## HfOsGe (space group P-62m), r2SCAN structure
LAK + Boltzmann transport with a constant relaxation time results
remark: the same calculation in r2SCAN missed its lab check on Hall coefficients for a constant mean free path; a component's sign depends on the scattering that is assumed; so anisotropic that a polycrystal's value can lie far from the mean
ordinary R_H at 295 K (H ∥ a, low-field limit, negative if electron-like): 0.797 ×10⁻¹⁰ m³/C
low-field ordinary R_H (295 K, H ∥ c): -19.6 ×10⁻¹⁰ m³/C
direction-averaged ordinary low-field Hall coefficient R_H at 295 K (negative for electrons): -5.99 ×10⁻¹⁰ m³/C

## C14 Cu2Cd, r2SCAN structure
PBEsol + Boltzmann transport with a constant mean free path results
remark: the same calculation in r2SCAN missed its lab check
ordinary R_H at 295 K (H ∥ a, low-field limit, negative if electron-like): -0.610 ×10⁻¹⁰ m³/C
low-field ordinary R_H (295 K, H ∥ c): -0.795 ×10⁻¹⁰ m³/C
direction-averaged ordinary low-field Hall coefficient R_H at 295 K (negative for electrons): -0.672 ×10⁻¹⁰ m³/C

## AgMo6S8 Chevrel phase, r2SCAN structure
r²SCAN + Boltzmann transport with a constant relaxation time results
remark: this method missed its lab check on Hall coefficients for a constant mean free path
ordinary R_H at 295 K (H ∥ a, low-field limit, negative if electron-like): -1.99 ×10⁻¹⁰ m³/C
low-field ordinary R_H (295 K, H ∥ c): -1.29 ×10⁻¹⁰ m³/C
direction-averaged ordinary low-field Hall coefficient R_H at 295 K (negative for electrons): -1.75 ×10⁻¹⁰ m³/C

## SrAu2 (space group Imma), r2SCAN structure, axes a < b < c
HSE06 + Boltzmann transport with a constant mean free path results
remark: the same calculation in r2SCAN missed its lab check
ordinary R_H at 295 K (H ∥ a, low-field limit, negative if electron-like): -3.74 ×10⁻¹⁰ m³/C
ordinary Hall coefficient for B ∥ b and ω_cτ ≪ 1 at 295 K (R_H < 0 for electrons): -1.96 ×10⁻¹⁰ m³/C
low-field ordinary R_H (295 K, H ∥ c): -3.62 ×10⁻¹⁰ m³/C
direction-averaged ordinary low-field Hall coefficient R_H at 295 K (negative for electrons): -3.10 ×10⁻¹⁰ m³/C

## Mo5Ge3 (space group I4/mcm), r2SCAN structure
r²SCAN+SOC + Boltzmann transport with a constant relaxation time results
remark: the same calculation in r2SCAN missed its lab check on Hall coefficients for a constant mean free path
ordinary R_H at 295 K (H ∥ a, low-field limit, negative if electron-like): -3.66 ×10⁻¹⁰ m³/C
low-field ordinary R_H (295 K, H ∥ c): 2.89 ×10⁻¹⁰ m³/C
direction-averaged ordinary low-field Hall coefficient R_H at 295 K (negative for electrons): -1.48 ×10⁻¹⁰ m³/C

## MoNi3 (space group Pmmn), r2SCAN structure, axes a < c < b
HSE06 + Boltzmann transport with a constant relaxation time results
remark: the same calculation in r2SCAN missed its lab check on Hall coefficients for a constant mean free path; a component's sign depends on the scattering that is assumed; so anisotropic that a polycrystal's value can lie far from the mean
ordinary R_H at 295 K (H ∥ a, low-field limit, negative if electron-like): 1.72 ×10⁻¹⁰ m³/C
ordinary Hall coefficient for B ∥ b and ω_cτ ≪ 1 at 295 K (R_H < 0 for electrons): 1.60 ×10⁻¹⁰ m³/C
low-field ordinary R_H (295 K, H ∥ c): 0.526 ×10⁻¹⁰ m³/C
direction-averaged ordinary low-field Hall coefficient R_H at 295 K (negative for electrons): 1.28 ×10⁻¹⁰ m³/C

## Zr5Ni4Al (space group P4/m), r2SCAN structure
HSE06 + Boltzmann transport with a constant mean free path results
remark: the same calculation in r2SCAN missed its lab check
ordinary R_H at 295 K (H ∥ a, low-field limit, negative if electron-like): 6.01 ×10⁻¹⁰ m³/C
low-field ordinary R_H (295 K, H ∥ c): 2.50 ×10⁻¹⁰ m³/C
direction-averaged ordinary low-field Hall coefficient R_H at 295 K (negative for electrons): 4.84 ×10⁻¹⁰ m³/C

## BaRu3Sn6 (space group Cmcm), r2SCAN structure, axes c < a < b
LAK + Boltzmann transport with a constant relaxation time results
remark: the same calculation in r2SCAN missed its lab check on Hall coefficients for a constant mean free path; so anisotropic that a polycrystal's value can lie far from the mean
ordinary R_H at 295 K (H ∥ a, low-field limit, negative if electron-like): -20.7 ×10⁻¹⁰ m³/C
ordinary Hall coefficient for B ∥ b and ω_cτ ≪ 1 at 295 K (R_H < 0 for electrons): 9.44 ×10⁻¹⁰ m³/C
low-field ordinary R_H (295 K, H ∥ c): 28.0 ×10⁻¹⁰ m³/C
direction-averaged ordinary low-field Hall coefficient R_H at 295 K (negative for electrons): 5.60 ×10⁻¹⁰ m³/C

## Zr5Sn3C (space group P6_3/mcm), r2SCAN structure
r²SCAN + Boltzmann transport with a constant mean free path results
remark: this method missed its lab check; so anisotropic that a polycrystal's value can lie far from the mean
ordinary R_H at 295 K (H ∥ a, low-field limit, negative if electron-like): -2.08 ×10⁻¹⁰ m³/C
low-field ordinary R_H (295 K, H ∥ c): -8.36 ×10⁻¹⁰ m³/C
direction-averaged ordinary low-field Hall coefficient R_H at 295 K (negative for electrons): -4.18 ×10⁻¹⁰ m³/C

## W2CoB2 (space group Immm), axes a < b < c
r²SCAN + Boltzmann transport with electron-phonon scattering results
remark: this method missed its lab check on Hall coefficients for a constant mean free path
ordinary R_H at 295 K (H ∥ a, low-field limit, negative if electron-like): 0.400 ×10⁻¹⁰ m³/C
ordinary Hall coefficient for B ∥ b and ω_cτ ≪ 1 at 295 K (R_H < 0 for electrons): -2.20 ×10⁻¹⁰ m³/C
low-field ordinary R_H (295 K, H ∥ c): 1.07 ×10⁻¹⁰ m³/C
direction-averaged ordinary low-field Hall coefficient R_H at 295 K (negative for electrons): -0.242 ×10⁻¹⁰ m³/C
295 K Hall mobility calculated from directional means (phonon scattering only): 1.4 cm²/(V s)

## PbTa3S6 (space group P63/mcm), r2SCAN structure
r²SCAN + Boltzmann transport with a constant mean free path results
remark: this method missed its lab check; so anisotropic that a polycrystal's value can lie far from the mean
ordinary R_H at 295 K (H ∥ a, low-field limit, negative if electron-like): 8.86 ×10⁻¹⁰ m³/C
low-field ordinary R_H (295 K, H ∥ c): 16.0 ×10⁻¹⁰ m³/C
direction-averaged ordinary low-field Hall coefficient R_H at 295 K (negative for electrons): 11.2 ×10⁻¹⁰ m³/C

## K2Hg7 (space group P-3m1), r2SCAN structure
r²SCAN + Boltzmann transport with a constant mean free path results
remark: this method missed its lab check; the bands' parts of the mean Hall coefficient nearly cancel, so unequal scattering could change even its sign
ordinary R_H at 295 K (H ∥ a, low-field limit, negative if electron-like): -2.42 ×10⁻¹⁰ m³/C
low-field ordinary R_H (295 K, H ∥ c): 2.98 ×10⁻¹⁰ m³/C
direction-averaged ordinary low-field Hall coefficient R_H at 295 K (negative for electrons): -0.624 ×10⁻¹⁰ m³/C

## bcc K, r2SCAN structure
PBEsol + Boltzmann transport with a constant relaxation time results
remark: the same calculation in r2SCAN missed its lab check on Hall coefficients for a constant mean free path
low-field ordinary Hall constant at 295 K (positive if hole-like): -4.78 ×10⁻¹⁰ m³/C

## MoNiP8 (space group P-31c), r2SCAN structure
HSE06 + Boltzmann transport with a constant relaxation time results
remark: the same calculation in r2SCAN missed its lab check on Hall coefficients for a constant mean free path; its Fermi surface is small, so slight doping could change this greatly; this method found a gap on its coarse mesh, which may be false; the mean Hall coefficient's sign depends on the scattering that is assumed
ordinary R_H at 295 K (H ∥ a, low-field limit, negative if electron-like): -11.7 ×10⁻¹⁰ m³/C
low-field ordinary R_H (295 K, H ∥ c): 85.0 ×10⁻¹⁰ m³/C
direction-averaged ordinary low-field Hall coefficient R_H at 295 K (negative for electrons): 20.5 ×10⁻¹⁰ m³/C

## hcp Ca (space group P6_3/mmc), r2SCAN structure
LAK + Boltzmann transport with a constant relaxation time results
remark: the same calculation in r2SCAN missed its lab check on Hall coefficients for a constant mean free path; the mean Hall coefficient's sign depends on the scattering that is assumed
ordinary R_H at 295 K (H ∥ a, low-field limit, negative if electron-like): -0.536 ×10⁻¹⁰ m³/C
low-field ordinary R_H (295 K, H ∥ c): 1.46 ×10⁻¹⁰ m³/C
direction-averaged ordinary low-field Hall coefficient R_H at 295 K (negative for electrons): 0.129 ×10⁻¹⁰ m³/C

## SrZn5 (space group P6/mmm), r2SCAN structure
r²SCAN+SOC + Boltzmann transport with a constant relaxation time results
remark: the same calculation in r2SCAN missed its lab check on Hall coefficients for a constant mean free path
ordinary R_H at 295 K (H ∥ a, low-field limit, negative if electron-like): 0.318 ×10⁻¹⁰ m³/C
low-field ordinary R_H (295 K, H ∥ c): 1.04 ×10⁻¹⁰ m³/C
direction-averaged ordinary low-field Hall coefficient R_H at 295 K (negative for electrons): 0.559 ×10⁻¹⁰ m³/C